compound, case, functional, remark, result
Si28B6P4O75 model of BPSG with three B and two P for every 14 Si, "reaction Si-O + HCl → Si-Cl + H-O of one molecule with one Si-O bond, single typical site: bond length 1.6 Å, Si under attack with 4 O neighbors, departing O with 2 Si neighbors and a bond angle of 138°", r²SCAN+rVV10, "barely checked against measurements; the glass is a bond-switching model; probably about 0.2 eV too low, to judge by coupled cluster on molecules; the attacked bond doesn't fully break", transition-state energy relative to the gas-phase molecule and pristine glass 1.54 eV; Ea (from the molecule's lowest state next to the bond) 2.00 eV
GeSe (amorphous), "reaction Ge-Se + CH3OH → Ge-OCH3 + H-Se of one molecule with one Ge-Se bond, at one Ge–Se bond taken as typical, 2.4 Å long and at 96° to the leaving atom's other bond, attacked Ge coordinated to 2 Se and 2 Ge, leaving Se to 2 Ge", rev-vdW-DF2 on r²SCAN+rVV10 geometries, "barely checked against measurements; a learned potential made the glass; probably about 0.2 eV too low, to judge by coupled cluster on molecules", transition-state energy relative to the gas-phase molecule and pristine glass 2.27 eV; Ea (from the molecule's lowest state next to the bond) 2.98 eV
Ga2O3 (amorphous), "reaction Ga-O + H2 → Ga-H + H-O of one molecule with one Ga-O bond, mean of representative bonds, n = 3", PBE0-D3(BJ) on r²SCAN+rVV10 geometries, "barely checked against measurements; a learned potential made the glass; probably about 0.2 eV too low, to judge by coupled cluster on molecules; the search is unsure in glasses with a metal; reducing the cations instead may be far more favourable; at some sites the attacked bond doesn't fully break; at some sites a higher saddle may lie on the way", transition-state energy relative to the gas-phase molecule and pristine glass 2.18 eV
amorphous SiOCN with 11% H (modelled as Si40O40N18C10H14), "reaction Si-O + HBr → Si-Br + H-O of one molecule with one Si-O bond, mean over 3 typical bonds", r²SCAN+rVV10, "barely checked against measurements; the glass is a bond-switching model; probably about 0.2 eV too low, to judge by coupled cluster on molecules; many such bonds gave no path; at some sites the attacked bond doesn't fully break; at some sites the search may have missed a lower form; at some sites a higher saddle may lie on the way", transition-state energy relative to the gas-phase molecule and pristine glass 2.11 eV; Ea (from the molecule's lowest state next to the bond) 2.14 eV
amorphous As2Se3, "reaction Se-Se + HCl → Se-Cl + H-Se of one molecule with one Se-Se bond, at one 2.36 Å bond picked for a low transition state, with the attacked Se bonded to 1 Se and 1 As, and the leaving Se to 1 Se and 1 As at an angle of 99° to the bond", r²SCAN+rVV10, "barely checked against measurements; a learned potential made the glass; other bonds change too; probably about 0.2 eV too low, to judge by coupled cluster on molecules; the highest of 2 saddles; a higher saddle may lie on the way", transition-state energy relative to the gas-phase molecule and pristine glass 0.95 eV; Ea (from the molecule's lowest state next to the bond) 0.74 eV
hydroxylated α-quartz SiO2(0001) (9.7 geminal silanols/nm²), "etch step (*O)SiF3 + HCl(g) + NH3(g) → *OH + NH3(g) + SiClF3(g) (HCl breaking the last Si-O back bond, with NH3 as the proton's relay; once the site has reacted with 1 HF), lateral cell size: 1.44 nm²", HSE06-D3(BJ)//r²SCAN+rVV10 with a CCSD(T) cluster correction, r2SCAN+rVV10 missed its lab check on barriers; a barrierless path may exist; a higher saddle may lie on the way; the saddle covers only a later part of the step, TS energy relative to isolated reactants 0.52 eV
F-terminated bixbyite Y2O3(111) (3.1 F nm⁻²), "ligand transfer F* + TiCl4 → Cl* + TiFCl3, which hands Cl to a top Y atom (originally bonded to 3 O and 3 F), in-plane supercell area: 1.94 nm2", HSE06-D3(BJ)//r²SCAN+rVV10, r2SCAN+rVV10 missed its lab check on barriers; the products lie above the transition state; the saddle covers only part of the step, transition state energy with respect to the separated reactants -1.79 eV
Si30C10O55H30 supercell representing OSG (SiCOH) with 1 terminal methyl per 3 Si, "reaction Si-CH3 + H2S → Si-SH + CH4 of one molecule with one Si-CH3 bond, for one 1.84 Å Si–C bond selected for low transition-state energy, attacked Si coordinated by 3 O and 1 C, leaving C by 3 H and 1 Si, at 109°, 111° and 112° to the breaking bond", r²SCAN+rVV10, "barely checked against measurements; the glass is a bond-switching model; probably about 0.2 eV too low, to judge by coupled cluster on molecules", transition-state energy relative to the gas-phase molecule and pristine glass 1.98 eV; Ea (from the molecule's lowest state next to the bond) 2.42 eV
amorphous ZrSiO4, "reaction Zr-O + NH3 → Zr-NH2 + H-O of one molecule with one Zr-O bond, lowest found in a search over such bonds", PBE0-D3(BJ) on r²SCAN+rVV10 geometries, "barely checked against measurements; a learned potential made the glass; probably about 0.2 eV too low, to judge by coupled cluster on molecules; the search is unsure in glasses with a metal; the attacked bond doesn't fully break", transition-state energy relative to the gas-phase molecule and pristine glass -0.08 eV
"OH/NH-terminated β-Si3N4(0001) (6.0 OH/nm², 6.0 NH/nm²)", "etch step (*N)2(*NH)Si(OH) + HF(g) + NH3(g) → (*N)2SiF(OH)···*NH2 + NH3(g) (HF adding across the Si-N back bond (to *NH), with NH3 as the proton's relay), lateral cell size: 1.50 nm²", RPBE//r²SCAN+rVV10, "r2SCAN+rVV10 missed its lab check on barriers; a higher saddle may lie on the way; a lower path may exist; the saddle covers only a later part of the step; the surface is metastable, as it has a lower form", TS energy relative to isolated reactants 0.82 eV
CaMgSi2O6 (amorphous), "reaction Ca-O + H2 → Ca-H + H-O of one molecule with one Ca-O bond, a single bond of length 2.31 Å selected for low TS energy, target Ca bound to 6 O, departing O bound to 1 Si plus 2 Ca at 108° and 132° from the bond", r²SCAN+rVV10, "barely checked against measurements; a learned potential made the glass; other bonds change too; probably about 0.2 eV too low, to judge by coupled cluster on molecules; the search is unsure in glasses with a metal; the attacked bond doesn't fully break", transition-state energy relative to the gas-phase molecule and pristine glass 0.88 eV; Ea (from the molecule's lowest state next to the bond) 0.91 eV
Hf2Si2O5N2 (amorphous), "reaction Si-O + HBr → Si-Br + H-O of one molecule with one Si-O bond, single typical site: bond length 1.67 Å, Si under attack with 2 O and 2 N neighbors, departing O with 2 Si neighbors and a bond angle of 129°", r²SCAN on r²SCAN+rVV10 geometries, "barely checked against measurements; a learned potential made the glass; other bonds change too; probably about 0.2 eV too low, to judge by coupled cluster on molecules; the search is unsure in glasses with a metal; the highest of 2 saddles", transition-state energy relative to the gas-phase molecule and pristine glass 2.48 eV
hydrogenated amorphous silicon carbide (SiC:H) with 42% H (modelled as Si40C44H60), "reaction Si-C + CH3OH → Si-OCH3 + H-C of one molecule with one Si-C bond, at one 1.89 Å bond picked as typical, with the attacked Si bonded to 4 C, and the leaving C to 2 H and 2 Si at angles of 105°, 107° and 115° to the bond", rev-vdW-DF2 on r²SCAN+rVV10 geometries, "barely checked against measurements; the glass is a bond-switching model; probably about 0.2 eV too low, to judge by coupled cluster on molecules; the highest of 2 saddles; a higher saddle may lie on the way", transition-state energy relative to the gas-phase molecule and pristine glass 3.19 eV; Ea (from the molecule's lowest state next to the bond) 2.96 eV
phosphosilicate glass with one P to eight Si (modelled as Si32P4O74), "reaction Si-O + CH3OH → Si-OCH3 + H-O of one molecule with one Si-O bond, lowest found in a search over such bonds", PBE0-D3(BJ) on r²SCAN+rVV10 geometries, "barely checked against measurements; the glass is a bond-switching model; probably about 0.2 eV too low, to judge by coupled cluster on molecules", transition-state energy relative to the gas-phase molecule and pristine glass 0.35 eV
La2O3 (amorphous), "reaction La-O + H2 → La-H + H-O of one molecule with one La-O bond, one site picked for a low TS, d(La–O) = 2.44 Å, CN(attacked La) = 6 O, CN(leaving O) = 4 La, ∠La–O–La = 90°, 119°, 137° to the bond", r²SCAN on r²SCAN+rVV10 geometries, "barely checked against measurements; a learned potential made the glass; probably about 0.2 eV too low, to judge by coupled cluster on molecules; the search is unsure in glasses with a metal; the attacked bond doesn't fully break", transition-state energy relative to the gas-phase molecule and pristine glass 0.23 eV; Ea (from the molecule's lowest state next to the bond) 0.10 eV
stepped H-covered Si(001)-(2×1) with SB steps of the rebonded type, "reaction SiH3(g) + H* → SiH4(g) (abstraction by a radical) at a surface Si atom that is rebonded to a step, 4.73 nm² simulation cell", r²SCAN+rVV10, this method missed its lab check on barriers; a barrierless path may exist, "ETS relative to separated reactants -0.11 eV; Ea,rev (from adsorbed products) 0.61 eV"
amorphous Ta2O5 with 4.7 OH per nm², "reaction O-H* + AlCl3 → O-AlCl2* + HCl (first ligand exchange), 1.27 nm² cell", ωB97M-V//r²SCAN+rVV10, r2SCAN+rVV10 missed its lab check on barriers; a higher saddle may lie on the way; one patch of a glass that a learned potential made, ETS relative to separated reactants -1.73 eV; barrier for the back reaction out of an intermediate 0.46 eV
Si4O5N2 (amorphous), "reaction Si-N + H2 → Si-H + H-N of one molecule with one Si-N bond, single site selected for low ETS, d(Si–N) = 1.8 Å, attacked Si bonded to 3 N + 1 O, leaving N to 3 Si, ∠Si–N–Si = 88° and 129° from this bond", PBE0-D3(BJ) on r²SCAN+rVV10 geometries, "barely checked against measurements; a learned potential made the glass; probably about 0.2 eV too low, to judge by coupled cluster on molecules", transition-state energy relative to the gas-phase molecule and pristine glass 1.33 eV; Ea (from the molecule's lowest state next to the bond) 1.47 eV
organosilicate glass (SiCOH) with one methyl group to each Si (modelled as Si22C22O33H66), "reaction Si-O + H2S → Si-SH + H-O of one molecule with one Si-O bond, at one 1.65 Å bond picked for a low product, with the attacked Si bonded to 3 O and 1 C, and the leaving O to 2 Si at an angle of 128° to the bond", r²SCAN on r²SCAN+rVV10 geometries, "barely checked against measurements; the glass is a bond-switching model; probably about 0.2 eV too low, to judge by coupled cluster on molecules", transition-state energy relative to the gas-phase molecule and pristine glass 2.00 eV; Ea (from the molecule's lowest state next to the bond) 1.94 eV
OSG network (SiCOH) of composition Si32C16O48H32 whose bridging units are 25% CH2, "reaction Si-C + HBr → Si-Br + H-C of one molecule with one Si-C bond, mean of representative bonds, n = 3", PBE0-D3(BJ) on r²SCAN+rVV10 geometries, "barely checked against measurements; the glass is a bond-switching model; probably about 0.2 eV too low, to judge by coupled cluster on molecules", transition-state energy relative to the gas-phase molecule and pristine glass 1.54 eV; Ea (from the molecule's lowest state next to the bond) 1.84 eV
chlorine-passivated germanium (001) surface with 2×1 periodicity, "reaction SiH2(g) + Cl* → SiH2Cl* (insertion in a surface bond) at a surface Sn atom next to Ge, 2.56 nm² simulation cell", rev-vdW-DF2//r²SCAN+rVV10, not checked against measurements; a lower path may exist; a structure isn't fully relaxed, ETS relative to separated reactants -1.61 eV
MgSiO3 (amorphous), "reaction Si-O + H2 → Si-H + H-O of one molecule with one Si-O bond, for one 1.65 Å Si–O bond chosen for a low-energy transition state, attacked Si bonded to 4 O, leaving O bonded to 1 Si and 2 Mg at 93° and 113° to that bond", r²SCAN+rVV10, "barely checked against measurements; a learned potential made the glass; other bonds change too; probably about 0.2 eV too low, to judge by coupled cluster on molecules; the search is unsure in glasses with a metal; the highest of 2 saddles", transition-state energy relative to the gas-phase molecule and pristine glass 1.60 eV; Ea (from the molecule's lowest state next to the bond) 1.49 eV
porous organosilicate glass (SiCOH) with two methyl groups to three Si (modelled as Si27C18O45H54), "reaction Si-O + CH3OH → Si-OCH3 + H-O of one molecule with one Si-O bond, mean over 3 typical bonds", r²SCAN+rVV10, "barely checked against measurements; the glass is a bond-switching model; probably about 0.2 eV too low, to judge by coupled cluster on molecules", transition-state energy relative to the gas-phase molecule and pristine glass 1.32 eV; Ea (from the molecule's lowest state next to the bond) 1.77 eV
x = 1.5 composition of a-SiOₓ modeled by Si44O66, "reaction Si-Si + H2 → Si-H + H-Si of one molecule with one Si-Si bond, lowest among the bonds of this kind examined", PBE0-D3(BJ) on r²SCAN+rVV10 geometries, "barely checked against measurements; the glass is a bond-switching model; probably about 0.2 eV too low, to judge by coupled cluster on molecules", transition-state energy relative to the gas-phase molecule and pristine glass 1.76 eV
Si-rich a-SiN:H with 13 at.% H (Si52N56H16 model), "reaction Si-Si + H2 → Si-H + H-Si of one molecule with one Si-Si bond, mean of representative bonds, n = 3", PBE0-D3(BJ) on r²SCAN+rVV10 geometries, "barely checked against measurements; the glass is a bond-switching model; probably about 0.2 eV too low, to judge by coupled cluster on molecules; at some sites a higher saddle may lie on the way", transition-state energy relative to the gas-phase molecule and pristine glass 2.39 eV; Ea (from the molecule's lowest state next to the bond) 1.99 eV
"a-SiO2 (1 OH per 6 Si, Si36O75H6 supercell)", "reaction Si-O + H2S → Si-SH + H-O of one molecule with one Si-O bond, single typical site: bond length 1.59 Å, Si under attack with 4 O neighbors, departing O with 2 Si neighbors and a bond angle of 172°", r²SCAN on r²SCAN+rVV10 geometries, "barely checked against measurements; the glass is a bond-switching model; probably about 0.2 eV too low, to judge by coupled cluster on molecules; the attacked bond doesn't fully break", transition-state energy relative to the gas-phase molecule and pristine glass 2.58 eV; Ea (from the molecule's lowest state next to the bond) 1.98 eV
"monoclinic HfO2(-111) bearing 2.3 terminal OH, 2.3 bridging OH and 2.3 H2O per nm² (hydroxylated)", "reaction O-H* + Hf(NEtMe)4 → O-Hf(NEtMe)3* + HNEtMe (first ligand exchange), computational cell spanning 1.31 nm^2", rev-vdW-DF2//r²SCAN+rVV10, r2SCAN+rVV10 missed its lab check on barriers, "TS energy relative to isolated reactants -1.14 eV; activation barrier for the reverse reaction, starting from the adsorbed products 0.21 eV"
Si2N2O (amorphous), "reaction Si-N + HCl → Si-Cl + H-N of one molecule with one Si-N bond, for one 1.87 Å Si–N linkage singled out for a low-lying reaction product, its attacked Si joined to 1 O and 3 N and its outgoing N bridging 3 Si at 89° and 153° to the linkage", r²SCAN on r²SCAN+rVV10 geometries, "barely checked against measurements; a learned potential made the glass; probably about 0.2 eV too low, to judge by coupled cluster on molecules", transition-state energy relative to the gas-phase molecule and pristine glass 1.91 eV; Ea (from the molecule's lowest state next to the bond) 1.41 eV
GeS2 (amorphous), "reaction Ge-S + H2S → Ge-SH + H-S of one molecule with one Ge-S bond, single typical site: bond length 2.22 Å, Ge under attack with 4 S neighbors, departing S with 2 Ge neighbors and a bond angle of 106°", r²SCAN+rVV10, "barely checked against measurements; a learned potential made the glass; probably about 0.2 eV too low, to judge by coupled cluster on molecules", transition-state energy relative to the gas-phase molecule and pristine glass 1.00 eV; Ea (from the molecule's lowest state next to the bond) 1.42 eV
Zn2SiO4 (amorphous), "reaction Si-O + NH3 → Si-NH2 + H-O of one molecule with one Si-O bond, for one 1.63 Å Si–O bond chosen for a low-energy transition state, attacked Si bonded to 4 O, leaving O bonded to 1 Si and 2 Zn at 112° and 141° to that bond", rev-vdW-DF2 on r²SCAN+rVV10 geometries, "barely checked against measurements; a learned potential made the glass; other bonds change too; probably about 0.2 eV too low, to judge by coupled cluster on molecules; the search is unsure in glasses with a metal; the attacked bond doesn't fully break; includes a lasting rearrangement of the glass", transition-state energy relative to the gas-phase molecule and pristine glass 0.91 eV
ZnSnO3 (amorphous), "reaction Zn-O + H2 → Zn-H + H-O of one molecule with one Zn-O bond, at a representative 2.06 Å Zn–O bond, with the attacked Zn coordinated by 5 O, and the leaving O by 2 Sn and 2 Zn at 104°, 109° and 110° to that bond", r²SCAN+rVV10, "barely checked against measurements; a learned potential made the glass; probably about 0.2 eV too low, to judge by coupled cluster on molecules; the search is unsure in glasses with a metal; reducing the cations instead may be far more favourable; the attacked bond doesn't fully break; a higher saddle may lie on the way", transition-state energy relative to the gas-phase molecule and pristine glass 1.61 eV; Ea (from the molecule's lowest state next to the bond) 0.83 eV
Si0.5Ge0.5(100) (2×1) reconstruction with one Cl on each atom of the dimers, "etch step (*Ge)2(*GeCl)SiCl + Cl(g) → (*Ge)2SiCl2 + *GeCl• (Cl• breaking the Si-Ge dimer bond, from the Si side), starting geometry around one Si atom: Si-Cl bond of 2.04 Å, Si-Ge bonds of 2.38, 2.39 and 2.46 Å, in a cell of 1.22 nm²", HSE06-D3(BJ)//r²SCAN+rVV10, this method missed its lab check on barriers; its electronic state is in doubt; one random arrangement of the alloy; semilocal DFT tends to lower or remove radicals' barriers; without the halogen atom's spin-orbit coupling, transition state energy with respect to the separated reactants -1.41 eV